First-principles data

InGaZnO4 (amorphous, quench rate = 270 K/ps), O atom (bonded to 2 Ga and 1 Zn; 3.69 Å from the defect) at interstitial H (charge +1; as a hydroxyl; nearest metals Ga at 2.6 Å, Zn at 2.7 Å, In at 2.7 Å, In at 3.0 Å and In at 3.0 Å) | r²SCAN (remark: such values missed their lab check; a learned potential made the glass; includes a lasting rearrangement of the glass) | quadrupole coupling C_Q of ¹⁷O 4.58 MHz | field-gradient asymmetry η 0.39